Computed values

crystal & symmetry & method & result \\
\hline
Au5In4Sn & I4/m & r2SCAN meta-GGA & CIELAB lightness L* 94; redness (a*) -1; color parameter b* -1; chroma (C*$_{ab}$) 1 \\
Mg4PdAg2 & R-3m & r2SCAN meta-GGA & calculated E$_g$ 0.00 eV \\